Calculated properties

laitakarite (Bi4Se3)
functional: r2SCAN+rVV10
net magnetic moment μ: 0.00 μB per atom

Rb2Cu2TiSe4 [C222]
functional: r2SCAN+rVV10
net magnetic moment μ: 0.00 μB per atom